Calculated properties

Compound; Symmetry; System; Functional; Result
triclinic C₃H₁₆Cd₂N₂O₁₄S₃; P1̄, no. 2; -; DFT (r2SCAN); r²SCAN bandgap excluding SOC 5.00 eV
BaCa2O3; P-3m1; -; DFT (r2SCAN); "shear modulus 58.4 GPa; Young's modulus E 146 GPa; lateral contraction ratio ν 0.25; mass density 4.58 g/cm³; bulk modulus 97.5 GPa; universal anisotropy index A^U 0.04"
SrPdAuSn2; P4/nmm; -; DFT (r2SCAN); "Sn 5p electron count per atom (filled states) 3.0; centroid of the occupied Sn 5p PDOS (E_F = 0) -2.80 eV"
tetragonal MgPt₂Zn; I4/mmm, no. 139; -; DFT (r2SCAN); DOS at E_F 0.22 per eV per atom
tetragonal Ba₂ZnGa₃Al₄; P4̄m2, no. 115; -; DFT (r2SCAN); "Ba 5p electron count per atom (filled states) 5.9; centroid of the occupied Ba 5p PDOS (E_F = 0) -13.43 eV; Zn 3d electron count per atom (filled states) 10; centroid of the occupied Zn 3d PDOS (E_F = 0) -7.36 eV; Ga 4s electron count per atom (filled states) 1.1; centroid of the occupied Ga 4s PDOS (E_F = 0) -6.53 eV"
monoclinic NaVO₂; C2/m, no. 12; -; r2SCAN+U; "absolute value of eQV_zz/h at the vanadium nucleus 8.05 MHz; highest NQR transition frequency for V 1.57 MHz; principal component of the electric field gradient at the oxygen site -0.72 ×10²¹ V/m²; η of the EFG at O 0.23; absolute value of eQV_zz/h at the oxygen nucleus 0.448 MHz; highest NQR transition frequency for O 0.133 MHz"
CsTl2TiBr6; C2/m; -; r2SCAN+U+rVV10; CBM effective mass 15.00 mₑ
La3P2Te; P-3m1; -; r2SCAN+rVV10; "bare Drude plasma energy 2.99 eV; minimum unscreened ħω_p over polarizations 1.66 eV; lowest plasmon energy 1.21 eV; onset of interband transitions 0.44 eV; extent of the optically clear region above the plasmon energy 0.59 eV; solar absorptance of an opaque sample 66 %"
hexagonal Ba₃Sr; P6̄m2, no. 187; -; DFT (r2SCAN); average volume per atom 64.4 Å³ per atom
rhombohedral Fe₅Co₂; R3̄m, no. 166; -; DFT (r2SCAN); "iron 3d density of states at the Fermi energy per eV per iron atom 0.25; cobalt 3d density of states at the Fermi energy per eV per cobalt atom 0.11"
tetragonal Ra₂InO₃Br; P4/nmm, no. 129; -; r2SCAN + spin-orbit coupling; r2SCAN gap with SOC 2.17 eV
monoclinic FrAm₂F₈; C2/m, no. 12; -; hybrid DFT (HSE06); calculated electronic band gap 0.12 eV
triclinic Li₃FeV(PO₄)₂F₂; P1̄, no. 2; -; r2SCAN+U shifted to the HSE06 gap; "n(0) 1.69; ion-clamped dielectric constant 2.86; n at 589 nm 1.72; Δn(λ → ∞) 0.114; birefringence value (Δn) at λ = 589 nm 0.144; threshold energy for direct absorption of 1 per micrometer 3.15 eV"
C2H3N3OS; P-1; -; r2SCAN+rVV10; "electron effective mass m_n* (density of states) 5.4 mₑ; 300 K effective density of conduction-band states N_C 3.2e+20 cm⁻³; energy difference between the first and second conduction bands 0.04 eV; effective hole mass 18 mₑ; effective hole mass for density of states calculations 11 mₑ; effective density of states for holes at T = 300 K 9.7e+20 cm⁻³"
tetragonal CaZn₄; I4/mmm, no. 139; -; DFT (r2SCAN); "bare Drude plasma energy 7.38 eV; minimum unscreened ħω_p over polarizations 7.02 eV; lowest plasmon energy 11.19 eV; plasmonic FOM (−Re ε/Im ε) at 633 nm 1.4; solar absorptance of an opaque sample 22 %; T_vis of a 10 nm film 35 %"
rhombohedral K₂TlRhBr₆; R3̄, no. 148; -; r2SCAN+rVV10 shifted to the HSE06 gap; "n(0) 2.19; ion-clamped dielectric constant 4.81; n at 589 nm 2.57; Δn(λ → ∞) 0.068; birefringence value (Δn) at λ = 589 nm 0.177; threshold energy for direct absorption of 1 per micrometer 2.33 eV"
orthorhombic MgTa₃Ru₄; Pmmm, no. 47; -; DFT (r2SCAN); average volume per atom 15.4 Å³ per atom
SrIr2GeSi; I4mm; 193Ir Mössbauer spectrum; DFT (r2SCAN); Ir Mössbauer isomer shift with respect to iridium metal -0.42 mm/s
KBH4; R-3m; -; DFT (r2SCAN); energy spacing of the two uppermost valence bands 0.00 eV
rhombohedral MgCu₆Al₈; R3̄, no. 148; -; DFT (r2SCAN); bulk elastic modulus 110 GPa
tetragonal Cu₂MgMnS₄; I4̄2m, no. 121; -; DFT (r2SCAN); magnetization M 0.38 μB/atom
monoclinic Zr₆C₅O; C2/m, no. 12; -; DFT (r2SCAN); "reflectance trough wavelength 650 nm; R at the reflectance dip 29 %"
orthorhombic Sc₂CoSi₂; Pbam, no. 55; -; r2SCAN + spin-orbit coupling; "MAE per unit volume 0.13 MJ/m³; magnetic anisotropy energy (MAE) 0.066 meV per magnetic atom"
LiDyO2; Pnma; -; DFT (r2SCAN); bulk elastic modulus 130 GPa